Computed values

Calculations on TlPt4Rh2Mg5 (space group P4/mmm, No. 123) with PBEsol yield a magnetic moment per atom of 0.00 μB per atom.

With r2SCAN, we obtain for SnPd6Gd (space group Fm-3m, No. 225) (remark: the magnetic order is undecided) a magnetic moment per atom of 0.89 μB per atom.

With r²SCAN+rVV10, we obtain for Sn3GeS8 (space group P2/m, No. 10) a magnetic moment per atom of 0.00 μB per atom.

With r2SCAN, we obtain for BeSi2C3 (space group P63/mmc, No. 194) a magnetic moment per atom of 0.00 μB per atom.